compound, symmetry, system, theory, remark, result
Se3W, Pm-3m, +0.8% (001) biaxial strain, r2SCAN, "doubtful: the k-mesh, or the interpolation on it, may be too coarse", shortest W nearest-neighbour distance 2.447 Å; ε_⊥ (normal to the (001) plane) -0.517 %
WAlO4, C2/m, -, HSE06, -, shortest W nearest-neighbour distance 1.899 Å; maximum distance from W to its first-shell neighbors 2.020 Å
Bi2O6W, Aea2, at 8 GPa, r2SCAN, doubtful: two programs disagree under PBEsol, shortest W nearest-neighbour distance 1.798 Å